Calculations on CaFeGaO4 [Cmcm] (at 600 K) with r2SCAN+U yield an upper cut-off frequency enclosing 50% of the integrated spectral thermal conductivity κ(ω) for 100 nm grains of 101 cm-1 and an upper cut-off frequency enclosing 90% of the integrated spectral thermal conductivity κ(ω) for 100 nm grains of 259 cm-1.